First-principles data

Q: What does HSE give for a (001)-oriented surface of Nb5 Ta6 [C2/m] (18.5 Å film)?
A: The vacuum work function is 3.80 eV.

Q: What does TPSS give for Cr1 Fe2 Ga1 [F-43m] (remark: doubtful)?
A: The computed VBM–CBM gap is 0.00 eV.

Q: What does WC give for a (100)-oriented surface of ordered Sb2Se0.5Te2.5 [Imm2] (6.5 Å film) (remark: doubtful: it includes the strain energy of another functional's geometry)?
A: The surface energy γ is 0.34 J/m².

Task: estimate the optB86b-vdW result for a (101)-oriented surface of Ba4 Cu1 Zn1 [P4/mmm] (11.5 Å film) (remark: doubtful: it includes the strain energy of another functional's geometry).
Answer: surface energy γ 0.50 J/m²

Task: estimate the MACE-MPA-0 (machine-learned potential) result for the neutral Ge self-interstitial in Ge5 Sn1 [P2_1] (24-atom cell, Sn-rich).
Answer: ΔE_f 0.55 eV

Task: estimate the BEEF-vdW result for a (010)-oriented surface of As2 S1 Sc6 [C2/m] (7.4 Å film).
Answer: DOS within ~0.2 eV of E_F 1.203 states/eV per atom

Task: estimate the PET-OMat-S (machine-learned potential) result for Ag5 Au1 Zn6 [Cmmm] (remark: without LO-TO splitting).
Answer: ω_max(Γ) 164 cm-1

Task: estimate the OFR2 result for neutral antisite vanadium on the Fe sublattice in Au1 Fe4 V1 [F-43m] (24-atom cell, from the pure elements) (remark: doubtful: it includes the strain energy of another functional's geometry).
Answer: ΔE_f 0.04 eV

Task: estimate the r²SCAN result for phi-AgIn2 [I4/mcm] (remark: doubtful).
Answer: DOS within ~0.4 eV of E_F 0.341 states/eV per atom

Task: estimate the BLYP result for CuSnBi [F-43m].
Answer: volume 27.1 Å^3/atom

Task: estimate the r²SCAN result for Al2 Co5 Ti3 [P4/mmm].
Answer: a-axis length 2.935 angstrom, c lattice constant 14.59 angstrom, mass density 6.505 g cm⁻³, mean NN distance 2.527 angstrom and separation of the closest pair of atoms 2.517 angstrom

Task: estimate the rVV10 result for Ti substituting for Mn in MnTe2 [P-3m1] (1 in 9).
Answer: DOS within ~0.4 eV of E_F 0.652 states/eV per atom, DOS spin polarization near E_F 4.47 %, total spin magnetic moment of the cell 24.51 Bohr magnetons and largest local spin magnetic moment μ_spin 3.276 Bohr magnetons

Task: estimate the MS1 result for the (100) surface of LaFeCN [P4/nmm] (7.2 Å film).
Answer: computed VBM–CBM gap 0.00 eV

Task: estimate the vdW-DF2 result for PtTeCl2 [P-1].
Answer: formation energy from the elements -0.63 eV/atom

Task: estimate the vdW-DF2 result for a neutral Hf vacancy in Ga1 Hf1 Rh4 Zn2 [P4/mmm] (32-atom cell, from the pure elements) (remark: doubtful: it includes the strain energy of another functional's geometry).
Answer: ΔE_f 2.68 eV

Q: What does BEEF-vdW give for Ga1 Pt3 [I4/mcm]?
A: The DOS within ~0.4 eV of E_F is 0.558 states/eV per atom.

Q: What does GGA-PBEsol give for a (110)-oriented surface of Ga1 Pd1 Rh1 Zn1 [F-43m] (12.7 Å film)?
A: The surface energy γ is 1.43 J/m².

Q: What does HSE12s+SOC give for a Ba dopant on a Ca site in ordered Sr0.5Ca0.5N2 [C2] (25% Ba)?
A: The DOS within ~0.4 eV of E_F is 0.363 states/eV per atom.

Task: estimate the HSE12s result for the (11-20) surface of Pd8AuSn6 [R-3] (7.8 Å film) (remark: doubtful: it includes the strain energy of another functional's geometry).
Answer: surface energy γ 1.12 J/m²

Task: estimate the PET-MAD-S 1.6 (machine-learned potential) result for Mg2 Ru4 Sc1 Zr5 [I4/mmm].
Answer: polycrystalline transverse sound velocity 2.522 km/s and Θ_D (elastic) 314.2 K

Task: estimate the r²SCAN result for a neutral O interstitial in Bi5 La8 Si1 [I-4] (28-atom cell).
Answer: greatest distance moved by any host atom 0.419 angstrom

Task: estimate the GGA-PBEsol result for Fe2 La3 N3 P2 [I4/mmm].
Answer: bulk modulus B 169 GPa

Task: estimate the rVV10 result for a Nb dopant on a Hf site (site 1 of 2) in Hf4 Se10 Ta1 [P-1] (1 in 8).
Answer: energy of substitution 1.71 eV

Task: estimate the GGA-PBEsol result for In4Hf3O12 [P1].
Answer: effective mass of electrons 0.32 mₑ

Q: What does HSE06+D3(BJ) give for an atomically thin sheet of Pt3 S3 Se7 V2 [Cm] (1 layer) (remark: doubtful: it includes the strain energy of another functional's geometry)?
A: The formation energy from the elements is -0.47 eV/atom.

Q: What does TPSS give for a (100)-oriented surface of Bi1 K1 O2 [C2/c] (9.6 Å film) (remark: doubtful: it includes the strain energy of another functional's geometry)?
A: The surface energy γ is 0.41 J/m².

Q: What does r2SCAN+D3(BJ) give for Pd3 Rh3 Sc1 Y5 [Imm2] (remark: doubtful: it includes the strain energy of another functional's geometry)?
A: The formation energy from the elements is -0.91 eV/atom.

Task: estimate the r2SCAN+D3(BJ) result for a Sn dopant on a Bi site in Bi2 Se6 Sr3 [R-3m] (1 in 6).
Answer: total spin magnetic moment of the cell 1 Bohr magnetons and largest local spin magnetic moment μ_spin 0.207 Bohr magnetons

Task: estimate the r2SCAN+rVV10 result for Hg substituting for Ga in Fe2CoGaC [P2/m] (1 in 6).
Answer: DOS within ~0.4 eV of E_F 0.604 states/eV per atom, DOS spin polarization near E_F -43.29 %, total spin magnetic moment of the cell 31.93 Bohr magnetons and largest local spin magnetic moment μ_spin 2.258 Bohr magnetons

Q: What does GGA-PBEsol give for Al5 Ti1 [C2/m]?
A: The volume is 16.0 Å^3/atom.

Task: estimate the GGA-PBEsol result for a neutral Si vacancy (site 11 of 12) in GeSi3 [Pm] (32-atom cell).
Answer: average outward relaxation of the first-neighbor shell around the defect -0.169 angstrom and greatest distance moved by any host atom 0.338 angstrom

Task: estimate the HSE result for Ga1 Ni1 Zn1 [P4_2/mmc].
Answer: DOS within ~0.4 eV of E_F 0.271 states/eV per atom